Simulation summary

We ran r²SCAN on the (111) face of Mg3AuGa3 (space group C2/m) and found that its work function is 3.71 eV. We ran GGA-PBEsol on Co7NiSi16 (space group Fm-3m) and found that its V/N is 12.5 Å³/atom. When the (110) face of YZrRu2 (space group P4/mmm) is calculated with r2SCAN+rVV10, the specific surface energy is 2.24 J/m^2. We ran r²SCAN on V4Zn5 (space group I4/mmm) and found that its site magnetic moment (max.) is 0.83 μ_B, its spontaneous magnetization is 0.00 T, its abs((N_↑ − N_↓)/(N_↑ + N_↓)) at E_F is 0.00 % and its lowest energy among non-FM spin configurations, referenced to FM is -5 meV per magnetic atom. When scheelite strontium tungstate (space group I41/a) is calculated with HSE, the calculated lowest direct bandgap is 6.04 eV and the calculated band-gap energy (incl. SOC) is 6.00 eV. When the point defect Mn_Al in Al4SbAs3 (space group P-43m) is calculated with the study of a defect in HSE06 (in r2SCAN+rVV10's lattice), the defect acceptor ionization energy E_A − E_V calculated with HSE06 is 0.47 eV and the depth of the deepest CTL from the closest band edge (HSE06 hybrid functional) is 0.47 eV. When Fe6Co (space group R-3m) is calculated with r²SCAN, the V/N is 11.5 Å³/atom. We ran r²SCAN on a neutral O vacancy in Gd2Mo4O15 (space group P-1) (O-rich) and found that its formation energy is 3.19 eV. When lithium iron nitride (space group Ibam) is calculated with r²SCAN, the site magnetic moment (max.) is 2.97 μ_B, the spontaneous magnetization is 0.00 T and the lowest energy among non-FM spin configurations, referenced to FM is -741 meV per magnetic atom. When tristrontium aluminate (space group I4/mmm) is calculated with r²SCAN, the density is 4.83 g/cm^3, the formation energy with respect to competing phases is 43 meV per atom and the cohesive energy (E_coh) is 5.86 eV per atom. We ran HSE on La3AlSe6 (space group Cmc21) and found that its V/N is 29.5 Å³/atom. We ran RPBE on LaCu5Sn (space group P63/mmc) (slab: large) and found that its RPBE adsorption energy of H is -0.50 eV. We ran HSE on Cu2SnSe2S (space group Cc) and found that its calculated bandgap energy is 0.27 eV. When Sr2HgSe3 (space group Cc) is calculated with r2SCAN+rVV10, the total magnetic moment per atom is 0.00 μ_B/atom. We ran r²SCAN on Mo4Ni2N (space group Fd-3m) and found that its total magnetic moment per atom is 0.00 μ_B/atom. We ran r²SCAN on the (221) surface of TiRh2Cu (space group P4/mmm) and found that its specific surface energy is 2.33 J/m^2.